At the HSE06 ΔSCF on r²SCAN+rVV10 geometries level, a surface Ti atom (bonded to 5 O, and to Cl of the adsorbate; 1.6 Å below the adsorbate-free surface's top heavy atom) beside intact adsorbed MoO2Cl2 on (001)-oriented anatase TiO2 after surface hydroxylation (4.7 × 10¹⁴ terminal OH groups/cm²) (coverage 0.78 per nm²) (remark: its lab check passed, but had no case like this; the real surface's full reconstruction is left out; its calibration, in a metal, may not carry over; less sure for a transition metal in a compound) shows a BE(Ti 2p3/2) relative to E_vac of the surface prior to adsorption (single-line experimental calibration) of 463.72 eV.

At the PBEsol ΔSCF on r²SCAN+rVV10 geometries level, a surface Ti atom (bonded to H and 8 Si, and to C of the adsorbate; level with the adsorbate-free surface's top heavy atom; one of 2 alike) beside intact adsorbed Ta(NMe2)5 on bare TiSi2 (001) substrate (C54 phase) (coverage 0.64 per nm²) (remark: its lab check passed, but had no case like this; the thin slab distorts; the surface is metastable, as it has a lower form; its calibration, in a metal, may not carry over; at best metastable, as a reacted form is lower) shows an E_B(Ti 2p3/2) (E_F = 0, calibrated to one experimental line) of 453.80 eV.

According to RPBE ΔSCF on r²SCAN+rVV10 geometries, a surface Ti atom (bonded to 5 N and H; 0.1 Å below the adsorbate-free surface's top heavy atom; one of 2 alike) beside intact adsorbed SiH2 on clean TiN(100) surface (coverage 0.86 per nm²) (remark: its lab check passed, but had no case like this; its calibration, in a metal, may not carry over) has an E_B(Ti 2p3/2) (E_F = 0, calibrated to one experimental line) of 454.79 eV.